First-principles data

formula & space group & case & theory & result \\
\hline
AuK$_{4}$RbSb$_{2}$ & R$\bar{3}$m, rhombohedral & - & MACE-MPA-0+D3(BJ) (machine-learned potential) & formation enthalpy -0.48 eV/atom \\
triclinic YZr$_{4}$O$_{9}$ & P1 & at 7.5 GPa & DFT-PBEsol & calculated energy gap 0.00 eV \\
orthorhombic NiAuIn & Imma & +1% uniaxial strain along [010] & OFR2 & volume 18.1 A^3/atom \\
tetragonal NiAu$_{3}$ & P4/mmm & - & DFT-PBEsol & lattice constant a 2.891 angstrom; cell parameter along the c axis 7.332 angstrom; mass density 17.60 g/cm3; average nearest-neighbor distance 2.683 angstrom \\